First-principles data

* α-cristobalite-type SiO<sub>2</sub>(101) with a surface fluorine concentration of 4.9 × 10¹⁸ atoms m⁻², surface F atom (bonded to Si, and to Al of the adsorbate; 0.4 Å below the adsorbate-free surface's top heavy atom) beside intact adsorbed AlCl3, coverage 0.61 per nm²: r²SCAN on r²SCAN+rVV10 geometries initial-state Bader charge of F (no core hole) -0.89 e, Bader charge on F in the core-hole state, including the charge of the hole -0.09 e